trigonal ordered In0.125Ga0.875Te0.375Se0.625 (P3m1, trigonal) ([11-20], [0001] shear strain component = +3.38%) was studied in PBE0@PBE, where its calculated smallest direct gap equals 1.434 eV.
Within rev-vdW-DF2, LaRu4P12 (Im-3) (+0.5% uniaxial strain along [001]) is found to have a density of states within about 0.4 eV of the Fermi level of 0.209 states/eV per atom.